Relaxed structures from a DFT study of these cases:
- an N vacancy with added 2 H near the interface of Si3N4 on the polar faces of GaN
- an N vacancy near the interface of Si3N4 on the polar faces of GaN

They can include metastable forms and reference structures, such as a clean host or a free molecule. Learned potentials proposed many of the starting structures, and made any amorphous part.

A periodic cell (Ga75H23N145Si50, charge +1), relaxed in r2SCAN:
293
Lattice="11.4786 0 0 -0.4415 11.4701 0 -0.2932 -0.2245 23.9293" pbc="T T T"
H 7.275 10.31 0.019
N 10.157 1.224 0.394
N 0.063 6.612 0.524
N 0.8 3.488 0.675
N 9.208 4.419 0.687
N 3.056 5.75 0.746
N 1.747 0.46 0.758
N 7.029 1.976 0.795
N 6.195 5.021 0.781
N 2.199 8.854 0.815
N 10.577 9.645 0.762
N 4.33 11.087 0.807
N 3.985 2.728 0.926
N 8.342 7.38 0.923
N 5.278 8.075 0.889
N 7.433 10.406 1.01
Ga 0.421 1.649 1.318
Ga 8.771 2.498 1.253
Ga 0.886 10.206 1.349
Ga 9.249 10.967 1.307
Ga 2.617 4.05 1.412
Ga 11.006 4.828 1.369
Ga 4.758 6.256 1.386
Ga 1.815 7.029 1.352
Ga 10.167 7.854 1.351
Ga 6.558 0.285 1.46
Ga 3.42 0.913 1.461
Ga 5.804 3.214 1.487
Ga 7.898 5.596 1.489
Ga 3.943 9.336 1.505
Ga 7.013 8.617 1.559
N 0.381 1.732 3.295
N 8.827 2.506 3.264
N 11.009 4.816 3.289
N 1.724 7.084 3.32
N 10.139 7.848 3.301
N 0.845 10.135 3.324
N 9.243 10.936 3.283
N 6.558 0.205 3.405
N 3.495 0.951 3.403
N 5.705 3.274 3.414
N 2.589 4 3.357
N 7.91 5.561 3.395
N 4.821 6.31 3.354
N 3.931 9.365 3.414
N 7.021 8.611 3.46
Ga 1.706 0.452 3.986
Ga 10.119 1.234 3.983
Ga 7.051 1.994 3.988
Ga 3.928 2.741 4.018
Ga 0.831 3.497 3.979
Ga 9.246 4.268 3.975
Ga 6.13 5.051 4.034
Ga 3.041 5.797 3.981
Ga -0.023 6.59 3.993
Ga 8.381 7.348 4.025
Ga 2.141 8.864 4.008
Ga 10.563 9.653 3.963
Ga 7.477 10.427 4.008
Ga 5.245 8.077 4.053
Ga 4.367 11.16 4.06
N 10.113 1.223 5.944
N 7.029 1.987 5.944
N 0.828 3.506 5.932
N 9.237 4.276 5.923
N 3.036 5.802 5.936
N -0.048 6.578 5.938
N 10.549 9.649 5.921
N 1.704 0.458 5.951
N 3.918 2.748 5.966
N 6.132 5.043 5.966
N 8.363 7.35 5.958
N 5.24 8.093 5.983
N 2.142 8.874 5.954
N 7.471 10.414 5.955
N 4.36 11.161 5.998
Ga 6.577 0.207 6.606
Ga 3.462 0.969 6.618
Ga 0.396 1.731 6.622
Ga 8.787 2.494 6.59
Ga 5.69 3.249 6.592
Ga 2.591 4.021 6.599
Ga 11.001 4.787 6.585
Ga 7.906 5.556 6.565
Ga 4.796 6.302 6.606
Ga 1.725 7.085 6.587
Ga 10.125 7.879 6.594
Ga 7.018 8.625 6.578
Ga 3.907 9.37 6.607
Ga 0.825 10.152 6.618
Ga 9.234 10.911 6.607
N 8.77 2.498 8.539
N 5.676 3.239 8.542
N 11.003 4.791 8.535
N 7.891 5.566 8.499
N 4.794 6.289 8.548
N 1.725 7.089 8.527
N 10.12 7.905 8.543
N 7.003 8.628 8.519
N 3.899 9.357 8.545
N 6.556 0.195 8.563
N 3.454 0.97 8.572
N 0.398 1.729 8.592
N 2.585 4.019 8.554
N 0.826 10.151 8.587
N 9.224 10.91 8.566
Ga 9.216 4.302 9.129
Ga -0.046 6.601 9.138
Ga 8.344 7.356 9.12
Ga 5.24 8.084 9.142
Ga 10.095 1.228 9.198
Ga 7.001 1.98 9.191
Ga 3.906 2.753 9.217
Ga 0.841 3.515 9.242
Ga 6.137 5.019 9.157
Ga 3.018 5.801 9.2
Ga 2.141 8.86 9.22
Ga 7.452 10.397 9.19
Ga 4.325 11.142 9.174
Ga 1.716 0.445 9.282
Ga 10.554 9.68 9.282
N 8.344 7.38 11.036
N 10.065 1.244 11.139
N 9.2 4.34 11.053
N 6.143 4.986 11.108
N 3.003 5.801 11.146
N -0.06 6.636 11.057
N 5.243 8.046 11.078
N 4.276 11.094 11.111
N 6.993 1.96 11.16
N 3.897 2.76 11.173
N 0.827 3.528 11.239
N 2.144 8.834 11.177
N 7.429 10.394 11.158
N 1.721 0.432 11.267
N 10.555 9.744 11.315
Ga 6.475 0.154 11.72
Ga 8.774 2.565 11.701
Ga 10.96 4.869 11.655
Ga 7.872 5.624 11.714
Ga 4.796 6.249 11.706
Ga 10.09 7.9 11.733
Ga 6.995 8.587 11.706
Ga 3.929 9.283 11.749
Ga 5.67 3.22 11.779
Ga 1.674 7.052 11.816
Ga 3.494 0.967 11.86
Ga 0.352 1.713 11.855
Ga 2.601 4.051 11.927
Ga 9.125 11 11.867
Ga 0.927 10.107 12.006
H 0.212 1.52 13.395
H 3.79 1.133 13.451
N 6.082 -0.023 13.55
N 8.931 2.95 13.556
N 10.785 5.201 13.589
N 8.071 5.775 13.633
N 4.997 6.093 13.606
N 9.984 7.822 13.633
N 6.967 8.278 13.598
N 1.391 7.131 13.739
N 4.043 8.677 13.745
N 2.937 4.258 13.808
N 9.002 -0.007 13.939
N 5.562 3.131 13.872
H -0.024 4.537 14.008
N 1.556 9.823 13.961
H 6.532 3.373 14.106
Si 9.139 4.572 14.084
Si 8.386 7.417 14.148
H 4.255 9.615 14.121
Si 5.476 7.603 14.193
Si -0.229 6.838 14.261
Si 4.542 4.64 14.362
H 0.422 2.657 14.456
Si 2.368 8.341 14.482
H 9.301 10.964 14.483
Si 5.557 1.313 14.565
Si 6.937 11.168 14.625
Si 8.804 1.711 14.713
N 0.53 3.393 15.161
N 7.223 1.367 15.281
Si 2.155 3.89 15.272
Si 0.878 10.599 15.254
N 1.495 0.805 15.536
N 10.649 10.636 15.672
N 9.193 4.333 15.755
N 4.62 0.443 15.914
N 10.067 1.835 15.915
N 3.332 2.722 15.878
N 5.663 7.638 15.908
N 8.447 7.85 15.861
N 6.566 10.167 15.939
N -0.396 6.792 16.017
N 4.686 4.816 16.101
Si 10.596 3.457 16.18
N 2.775 8.048 16.177
Si -0.137 0.797 16.275
Si 2.993 1.161 16.318
H 9.032 5.129 16.358
N 1.937 5.249 16.396
Si 7.009 8.575 16.439
Si 9.792 7.584 16.89
Si 4.343 7.923 16.9
N 1.268 10.032 16.902
Si 5.237 10.855 16.921
Si 4.507 3.33 16.994
H 6.372 2.035 17.08
Si 0.493 5.758 17.146
Si 3.423 5.377 17.209
Si -0.384 10.19 17.292
N 11.068 4.212 17.625
Si 2.489 9.178 17.617
N 4.225 9.567 17.551
N 5.651 2.345 17.739
H 6.808 6.04 17.821
N 10.295 8.904 17.94
N -0.178 0.305 18.002
N 2.576 1.312 17.99
N 9.398 6.436 18.091
N 4.025 6.691 18.105
N 6.793 0.106 18.189
N 3.459 3.986 18.221
N 7.039 8.743 18.154
H 1.922 0.623 18.337
H 8.708 2.176 18.558
N 0.609 6.739 18.605
Si 7.918 6.005 18.783
Si 7.312 10.338 18.869
Si 2.675 2.699 18.986
Si 10.044 3.883 19.042
N 9.594 2.207 19.058
Si 5.869 1.266 19.171
N 8.363 4.448 19.335
Si 10.267 0.664 19.367
Si 10.562 6.509 19.373
N 2.07 8.894 19.373
N 8.917 10.639 19.464
Si 10.081 9.291 19.632
Si 6.456 8.117 19.72
Si 4.273 6.271 19.814
Si 1.599 7.299 19.948
N 4.892 -0.051 19.987
N 1.31 3.021 20.045
N 5.431 4.919 20.14
N 10.933 4.965 20.103
N 3.815 2.327 20.188
N 7.486 6.873 20.239
N 2.547 5.862 20.293
N 9.906 7.764 20.326
N 4.852 7.909 20.285
N 6.577 9.748 20.312
N 6.418 2.483 20.361
Si 7.134 4.045 20.426
Si 1.148 4.674 20.523
N -0.072 9.909 20.603
Si 1.661 10.13 20.649
N 2.047 0.418 20.761
Si 4.937 3.391 20.755
Si 4.725 9.736 20.808
Si 3.727 0.781 20.893
N 10.808 0.895 21.071
H -0.471 10.707 21.114
Si 0.89 1.666 21.159
Si 8.677 7.381 21.454
N 0.706 7.353 21.594
H 0.17 8.225 21.566
N 3.093 9.91 21.712
Si 7.202 10.065 21.911
N 7.385 4.368 22.149
N 8.247 0.266 22.15
N 0.826 4.77 22.325
N 8.188 8.746 22.308
N 4.722 3.686 22.435
N 9.552 6.032 22.362
N 5.494 10.078 22.418
H 7.445 0.789 22.522
N 4.19 0.954 22.536
Si 9.675 1.233 22.452
N 9.957 3.041 22.451
H 5.56 6.203 22.593
H 2.418 2.768 22.656
Si -0.207 6.266 22.658
Si 8.938 4.42 22.848
Si 0.203 3.141 22.881
H 1.695 4.965 22.873
Si 5.891 4.811 22.962
Si 4.062 10.811 22.994
Si 3.779 2.472 23.151
H 1.983 8.633 23.723
H 10.2 9.406 23.671
H 7.984 7.309 23.842
H 5.026 7.93 23.8

A periodic cell (Ga75H23N145Si50, charge +2, net moment 1 μB), relaxed in r2SCAN:
293
Lattice="11.4786 0 0 -0.4415 11.4701 0 -0.2932 -0.2245 23.9293" pbc="T T T"
H 7.272 10.322 0.012
N 10.153 1.219 0.411
N 0.062 6.598 0.537
N 0.791 3.487 0.698
N 9.201 4.409 0.684
N 1.74 0.464 0.75
N 7.018 1.984 0.769
N 6.182 5.019 0.758
N 3.07 5.78 0.815
N 2.196 8.859 0.809
N 10.571 9.64 0.757
N 4.324 11.1 0.789
N 3.947 2.738 0.893
N 8.329 7.377 0.915
N 5.281 8.091 0.877
N 7.43 10.416 1.003
Ga 0.405 1.645 1.322
Ga 8.768 2.491 1.252
Ga 10.158 7.849 1.342
Ga 0.87 10.214 1.346
Ga 9.248 10.966 1.31
Ga 2.555 3.995 1.43
Ga 10.993 4.826 1.377
Ga 4.838 6.295 1.436
Ga 1.736 7.089 1.404
Ga 6.557 0.293 1.455
Ga 3.405 0.896 1.472
Ga 5.789 3.199 1.473
Ga 7.915 5.591 1.488
Ga 3.939 9.354 1.499
Ga 7.025 8.634 1.559
N 0.378 1.734 3.297
N 8.816 2.504 3.258
N 2.583 4.019 3.345
N 10.999 4.816 3.296
N 1.723 7.082 3.329
N 10.135 7.847 3.295
N 0.841 10.134 3.318
N 9.239 10.935 3.283
N 6.552 0.209 3.396
N 3.489 0.957 3.4
N 5.691 3.277 3.392
N 7.899 5.561 3.388
N 4.81 6.312 3.353
N 3.927 9.37 3.405
N 7.016 8.613 3.455
Ga 1.697 0.453 3.995
Ga 10.113 1.233 3.986
Ga 7.044 1.996 3.989
Ga 3.922 2.744 4.023
Ga 0.817 3.497 3.989
Ga 9.238 4.263 3.98
Ga 6.13 5.045 4.041
Ga 3.035 5.8 4.011
Ga -0.041 6.588 4.005
Ga 8.377 7.35 4.027
Ga 2.139 8.877 4.019
Ga 10.557 9.652 3.967
Ga 7.474 10.432 4.011
Ga 5.244 8.093 4.061
Ga 4.366 11.166 4.063
N 10.109 1.225 5.942
N 7.022 1.991 5.938
N 0.828 3.508 5.932
N 9.232 4.276 5.921
N 3.034 5.803 5.942
N -0.05 6.579 5.94
N 10.547 9.649 5.919
N 1.701 0.458 5.951
N 3.913 2.751 5.961
N 6.127 5.044 5.962
N 8.359 7.35 5.954
N 5.237 8.094 5.981
N 2.14 8.875 5.954
N 7.467 10.416 5.952
N 4.356 11.163 5.994
Ga 6.574 0.209 6.61
Ga 3.459 0.97 6.623
Ga 0.392 1.731 6.627
Ga 8.782 2.494 6.593
Ga 5.686 3.249 6.599
Ga 2.587 4.02 6.611
Ga 10.996 4.787 6.59
Ga 7.904 5.557 6.569
Ga 4.796 6.305 6.616
Ga 1.72 7.088 6.597
Ga 10.121 7.881 6.6
Ga 7.017 8.628 6.583
Ga 3.905 9.373 6.614
Ga 0.82 10.153 6.625
Ga 9.231 10.912 6.61
N 8.768 2.497 8.537
N 5.674 3.239 8.541
N 11.002 4.79 8.534
N 7.889 5.566 8.498
N 4.793 6.29 8.549
N 1.724 7.089 8.529
N 10.119 7.905 8.542
N 7.002 8.628 8.517
N 3.898 9.357 8.545
N 6.555 0.195 8.561
N 3.454 0.971 8.571
N 0.397 1.729 8.592
N 2.584 4.019 8.557
N 0.825 10.151 8.587
N 9.223 10.91 8.564
Ga 9.214 4.301 9.132
Ga -0.048 6.601 9.142
Ga 8.343 7.356 9.123
Ga 5.24 8.085 9.148
Ga 10.094 1.227 9.2
Ga 7 1.98 9.194
Ga 3.905 2.752 9.223
Ga 0.839 3.514 9.248
Ga 6.137 5.019 9.163
Ga 3.018 5.801 9.207
Ga 2.14 8.86 9.226
Ga 7.451 10.398 9.192
Ga 4.324 11.143 9.178
Ga 1.716 0.445 9.287
Ga 10.553 9.681 9.286
N 8.346 7.379 11.036
N 10.066 1.243 11.138
N 9.201 4.339 11.052
N 6.144 4.985 11.109
N 3.005 5.799 11.148
N -0.059 6.635 11.057
N 5.245 8.045 11.079
N 4.278 11.093 11.111
N 6.994 1.959 11.16
N 3.899 2.758 11.175
N 0.829 3.527 11.24
N 2.146 8.833 11.178
N 7.43 10.393 11.156
N 1.724 0.431 11.268
N 10.556 9.744 11.315
Ga 6.477 0.152 11.719
Ga 8.775 2.564 11.702
Ga 10.961 4.868 11.656
Ga 7.873 5.624 11.715
Ga 4.798 6.248 11.709
Ga 10.092 7.899 11.734
Ga 6.998 8.587 11.706
Ga 5.672 3.219 11.781
Ga 1.675 7.051 11.817
Ga 3.931 9.281 11.752
Ga 3.498 0.966 11.863
Ga 0.353 1.711 11.857
Ga 2.603 4.05 11.929
Ga 9.126 11 11.868
Ga 0.928 10.106 12.008
H 0.215 1.512 13.395
N 6.084 -0.027 13.549
H 3.804 1.133 13.456
N 8.932 2.948 13.556
N 10.787 5.199 13.588
N 8.074 5.774 13.632
N 5.002 6.09 13.608
N 9.99 7.82 13.633
N 6.972 8.278 13.597
N 1.396 7.126 13.739
N 4.048 8.674 13.745
N 2.945 4.253 13.809
N 9.005 -0.01 13.937
N 5.567 3.128 13.872
H -0.021 4.534 14.004
N 1.559 9.82 13.96
H 6.538 3.368 14.105
Si 9.14 4.571 14.082
Si 8.392 7.416 14.145
H 4.26 9.613 14.12
Si 5.483 7.601 14.191
Si -0.223 6.835 14.261
H 0.428 2.652 14.447
Si 4.549 4.636 14.361
Si 2.372 8.339 14.478
H 9.303 10.96 14.482
Si 5.559 1.31 14.56
Si 6.94 11.163 14.622
Si 8.806 1.708 14.712
N 0.535 3.387 15.153
N 7.224 1.361 15.282
Si 2.159 3.885 15.268
Si 0.88 10.594 15.253
N 1.496 0.801 15.531
N 10.653 10.63 15.676
N 9.195 4.33 15.753
N 4.625 0.44 15.917
N 10.068 1.831 15.917
N 3.336 2.717 15.882
N 5.672 7.634 15.907
N 8.456 7.85 15.858
N 6.57 10.161 15.935
N -0.387 6.789 16.018
N 4.694 4.809 16.105
Si 10.6 3.453 16.169
N 2.781 8.049 16.174
Si -0.135 0.793 16.275
Si 2.992 1.154 16.314
H 9.042 5.128 16.355
N 1.943 5.24 16.398
Si 7.019 8.57 16.436
Si 9.8 7.584 16.885
Si 4.349 7.926 16.89
N 1.276 10.032 16.905
Si 5.242 10.846 16.91
Si 4.51 3.321 16.993
H 6.379 2.034 17.067
Si 0.499 5.75 17.148
Si 3.43 5.374 17.204
Si -0.377 10.188 17.294
N 11.071 4.202 17.616
Si 2.493 9.172 17.618
N 4.234 9.563 17.556
N 5.665 2.34 17.739
H 6.804 6.05 17.824
N 10.305 8.899 17.944
N -0.172 0.302 18.005
N 2.568 1.313 17.986
N 9.4 6.436 18.085
N 4.029 6.694 18.094
N 6.826 0.098 18.178
N 3.471 3.984 18.23
N 7.059 8.739 18.154
H 1.912 0.623 18.328
H 8.776 2.145 18.473
N 0.623 6.728 18.609
Si 7.924 6.006 18.776
Si 7.342 10.331 18.867
Si 2.625 2.71 18.966
Si 10.047 3.877 19.033
Si 5.904 1.243 19.143
N 9.597 2.197 19.075
N 8.349 4.436 19.318
Si 10.292 0.664 19.383
Si 10.565 6.508 19.363
N 2.081 8.884 19.378
N 8.938 10.637 19.482
Si 10.097 9.286 19.636
Si 6.478 8.115 19.719
Si 4.258 6.307 19.794
N 4.916 -0.032 19.972
N 1.269 3.021 20.03
Si 1.604 7.286 19.962
N 5.432 4.946 20.141
N 10.903 4.97 20.08
N 3.744 2.347 20.201
N 7.495 6.86 20.247
N 2.575 5.867 20.326
N 9.915 7.759 20.327
N 4.867 7.919 20.283
N 6.594 9.75 20.31
N 6.377 2.498 20.364
Si 7.131 4.054 20.414
Si 4.914 3.401 20.614
Si 1.095 4.659 20.589
N -0.06 9.903 20.61
Si 1.668 10.119 20.641
N 2.063 0.404 20.751
Si 4.749 9.743 20.798
Si 3.733 0.782 20.861
N 10.841 0.896 21.093
H -0.456 10.704 21.12
Si 0.928 1.669 21.171
Si 8.698 7.368 21.461
N 0.715 7.339 21.6
H 0.155 8.194 21.574
N 3.116 9.928 21.703
Si 7.229 10.065 21.906
N 8.271 0.263 22.154
N 7.371 4.328 22.157
H 3.801 4.523 22.221
N 0.796 4.747 22.318
N 8.192 8.732 22.315
N 4.533 3.814 22.38
N 9.556 6.014 22.371
N 5.513 10.093 22.412
H 7.473 0.774 22.549
N 4.239 0.986 22.504
Si 9.7 1.234 22.46
N 9.972 3.019 22.471
Si -0.156 6.188 22.647
H 5.533 6.209 22.564
Si 8.961 4.402 22.842
Si 0.255 3.202 22.877
Si 5.935 4.843 22.955
Si 4.08 10.819 22.977
Si 3.611 2.411 23.119
H 2.684 5.568 23.727
H 1.96 8.63 23.715
H 10.192 9.402 23.666
H 7.982 7.317 23.833
H 5.04 7.953 23.789

A periodic cell (Ga75H23N145Si50, charge +3), relaxed in r2SCAN:
293
Lattice="11.4786 0 0 -0.4415 11.4701 0 -0.2932 -0.2245 23.9293" pbc="T T T"
N 10.079 1.238 0.383
N 0.058 6.597 0.531
N 6.671 2.084 0.603
N 1.7 0.474 0.733
N 0.795 3.482 0.672
N 9.182 4.424 0.662
N 10.548 9.667 0.745
N 6.207 5.091 0.788
N 3.089 5.78 0.781
N 2.168 8.852 0.807
N 4.279 11.064 0.786
N 4.054 2.729 0.87
N 8.329 7.433 0.9
N 5.267 8.126 0.872
N 7.383 10.492 0.984
Ga 8.713 2.533 1.151
Ga 0.371 1.658 1.307
Ga 2.601 3.962 1.337
Ga 10.163 7.872 1.335
Ga 0.85 10.222 1.342
Ga 9.219 10.981 1.305
Ga 3.365 0.925 1.433
Ga 11.004 4.828 1.363
Ga 4.83 6.348 1.439
Ga 1.731 7.073 1.398
Ga 6.452 0.281 1.468
Ga 7.938 5.656 1.494
Ga 7.009 8.681 1.54
Ga 3.895 9.34 1.524
Ga 5.726 3.419 1.71
N 8.728 2.506 3.152
N 0.34 1.746 3.275
N 2.583 4.015 3.28
N 10.978 4.816 3.276
N 1.711 7.079 3.32
N 10.126 7.86 3.284
N 0.822 10.142 3.309
N 9.211 10.945 3.268
N 6.516 0.25 3.376
N 3.46 0.972 3.376
N 7.89 5.59 3.387
N 4.8 6.33 3.354
N 6.997 8.639 3.437
N 3.903 9.38 3.417
N 5.684 3.319 3.535
Ga 1.668 0.461 3.985
Ga 10.074 1.248 3.95
Ga 7.026 2 4.04
Ga 3.87 2.745 4.048
Ga 0.812 3.508 3.96
Ga 9.212 4.27 3.951
Ga 3.021 5.795 3.998
Ga -0.057 6.592 3.998
Ga 8.37 7.383 4.027
Ga 2.112 8.878 4.024
Ga 10.54 9.666 3.964
Ga 7.45 10.451 4.007
Ga 6.132 5.119 4.104
Ga 5.229 8.116 4.07
Ga 4.322 11.183 4.066
N 1.682 0.467 5.938
N 10.082 1.243 5.906
N 0.819 3.517 5.904
N 9.213 4.275 5.892
N 3.022 5.805 5.93
N -0.067 6.586 5.928
N 8.346 7.365 5.948
N 10.528 9.663 5.91
N 7.443 10.431 5.94
N 7.009 1.996 5.958
N 3.892 2.758 5.97
N 6.118 5.069 5.999
N 5.223 8.106 5.982
N 2.121 8.881 5.952
N 4.337 11.176 5.988
Ga 6.552 0.212 6.627
Ga 3.436 0.976 6.634
Ga 0.372 1.742 6.61
Ga 8.771 2.504 6.603
Ga 5.666 3.263 6.611
Ga 2.567 4.03 6.619
Ga 10.982 4.79 6.575
Ga 7.904 5.571 6.58
Ga 4.774 6.323 6.633
Ga 1.705 7.091 6.595
Ga 10.11 7.893 6.599
Ga 7.002 8.639 6.589
Ga 3.886 9.383 6.617
Ga 0.802 10.162 6.625
Ga 9.212 10.927 6.6
N 8.758 2.504 8.536
N 5.662 3.245 8.544
N 10.991 4.793 8.518
N 7.886 5.572 8.5
N 1.715 7.092 8.524
N 10.11 7.912 8.537
N 6.993 8.635 8.517
N 3.887 9.364 8.544
N 6.541 0.2 8.566
N 3.441 0.976 8.573
N 0.383 1.735 8.574
N 2.572 4.025 8.557
N 4.78 6.298 8.557
N 0.814 10.157 8.581
N 9.211 10.918 8.552
Ga 9.209 4.306 9.137
Ga -0.058 6.604 9.137
Ga 8.336 7.364 9.127
Ga 10.085 1.232 9.2
Ga 6.99 1.986 9.2
Ga 3.893 2.757 9.231
Ga 0.827 3.518 9.246
Ga 6.129 5.026 9.167
Ga 3.006 5.805 9.216
Ga 5.23 8.093 9.155
Ga 2.129 8.865 9.226
Ga 7.443 10.404 9.197
Ga 4.31 11.147 9.189
Ga 1.701 0.451 9.286
Ga 10.542 9.688 9.284
N 8.341 7.381 11.036
N 10.062 1.244 11.135
N 9.198 4.34 11.052
N 6.139 4.986 11.11
N -0.063 6.635 11.052
N 5.24 8.047 11.083
N 4.271 11.095 11.117
N 6.989 1.96 11.161
N 3.894 2.759 11.178
N 0.824 3.527 11.237
N 2.999 5.799 11.153
N 2.141 8.834 11.176
N 7.425 10.396 11.157
N 1.715 0.433 11.263
N 10.55 9.746 11.309
Ga 6.471 0.154 11.724
Ga 8.771 2.564 11.703
Ga 10.959 4.869 11.656
Ga 7.87 5.625 11.716
Ga 4.793 6.248 11.714
Ga 10.09 7.9 11.731
Ga 6.994 8.589 11.71
Ga 5.667 3.219 11.785
Ga 1.671 7.053 11.817
Ga 3.925 9.283 11.758
Ga 3.487 0.967 11.87
Ga 0.347 1.712 11.857
Ga 2.599 4.05 11.936
Ga 9.122 11.001 11.871
Ga 0.924 10.107 12.006
H 0.212 1.512 13.395
H 3.779 1.125 13.458
N 6.089 -0.026 13.556
N 8.934 2.944 13.557
N 10.791 5.195 13.586
N 8.077 5.771 13.63
N 5.003 6.084 13.611
N 9.995 7.817 13.629
N 6.974 8.275 13.599
N 1.401 7.125 13.739
N 4.052 8.671 13.748
N 2.954 4.241 13.818
N 9.011 -0.013 13.937
N 5.574 3.121 13.877
H -0.015 4.532 14.001
N 1.568 9.821 13.958
H 6.547 3.362 14.104
Si 9.143 4.567 14.08
Si 8.396 7.412 14.141
H 4.264 9.61 14.122
Si 5.486 7.595 14.193
Si -0.219 6.832 14.256
H 0.435 2.654 14.445
Si 4.558 4.629 14.368
Si 2.377 8.336 14.479
H 9.312 10.958 14.479
Si 5.575 1.309 14.573
Si 6.948 11.157 14.624
Si 8.815 1.704 14.714
N 0.544 3.385 15.155
N 7.235 1.355 15.293
Si 2.17 3.873 15.277
Si 0.898 10.602 15.251
N 1.516 0.807 15.551
N 10.669 10.637 15.67
N 9.2 4.328 15.751
N 4.638 0.436 15.929
N 10.076 1.829 15.919
N 3.349 2.71 15.902
N 5.678 7.624 15.909
N 8.464 7.844 15.853
N 6.579 10.152 15.937
N -0.377 6.781 16.013
N 4.71 4.798 16.114
Si 10.606 3.452 16.166
N 2.789 8.041 16.179
Si -0.12 0.798 16.274
Si 3.011 1.148 16.338
H 9.049 5.128 16.35
N 1.958 5.226 16.411
Si 7.026 8.559 16.43
Si 9.811 7.58 16.875
Si 4.358 7.911 16.895
N 1.292 10.035 16.902
Si 5.25 10.832 16.909
Si 4.53 3.313 17.006
H 6.396 2.023 17.086
Si 0.509 5.745 17.143
Si 3.444 5.357 17.214
Si -0.362 10.189 17.285
N 11.075 4.199 17.614
Si 2.504 9.168 17.611
N 4.246 9.551 17.565
N 5.686 2.335 17.761
H 6.798 6.045 17.838
N 10.321 8.897 17.929
N -0.153 0.303 18.004
N 2.619 1.3 18.027
N 9.406 6.436 18.079
N 4.045 6.677 18.103
N 6.831 0.079 18.183
N 7.071 8.721 18.151
N 3.5 3.973 18.253
H 1.951 0.615 18.357
H 8.793 2.14 18.449
N 0.628 6.728 18.603
Si 7.935 6.006 18.77
Si 7.354 10.313 18.86
Si 2.657 2.706 18.999
Si 10.055 3.872 19.025
Si 5.922 1.221 19.145
N 9.596 2.191 19.075
N 8.352 4.431 19.309
Si 10.299 0.658 19.367
Si 10.573 6.505 19.352
N 2.094 8.882 19.373
N 8.949 10.629 19.463
Si 10.112 9.285 19.616
Si 6.483 8.096 19.708
Si 4.251 6.279 19.803
N 4.916 -0.024 19.998
N 1.264 3.011 20.019
Si 1.611 7.285 19.95
N 10.907 4.967 20.076
N 5.424 4.92 20.21
N 3.716 2.384 20.315
N 2.567 5.858 20.313
N 7.507 6.852 20.251
N 9.931 7.762 20.317
N 4.875 7.893 20.28
N 6.596 9.734 20.304
N 6.411 2.469 20.39
Si 7.137 4.06 20.406
Si 1.105 4.656 20.575
N -0.044 9.912 20.587
Si 1.682 10.112 20.64
Si 4.947 3.367 20.692
N 2.096 0.397 20.829
Si 4.752 9.704 20.782
Si 3.759 0.806 20.928
N 10.846 0.897 21.086
H -0.447 10.698 21.111
Si 0.934 1.663 21.166
Si 8.72 7.373 21.449
N 0.729 7.345 21.598
H 0.166 8.197 21.571
N 3.117 9.866 21.706
H 7.437 0.852 21.931
Si 7.23 10.028 21.901
N 8.252 0.255 22.089
N 7.402 4.355 22.152
N 0.803 4.742 22.308
N 8.226 8.733 22.32
Si 9.676 1.237 22.414
N 9.579 6.028 22.365
N 5.522 9.985 22.421
N 4.357 0.88 22.542
N 9.966 3.021 22.452
N 4.813 3.602 22.518
Si -0.135 6.193 22.636
H 5.478 6.204 22.564
H 3.862 3.949 22.675
Si 8.985 4.428 22.815
Si 0.247 3.202 22.853
Si 5.986 4.884 22.966
Si 4.079 10.69 22.97
Si 4.879 2.096 23.524
H 2.726 5.616 23.692
H 1.942 8.623 23.714
H 10.169 9.42 23.654
H 7.991 7.378 23.817
H 5.013 7.996 23.783
H 6.913 10.207 23.922
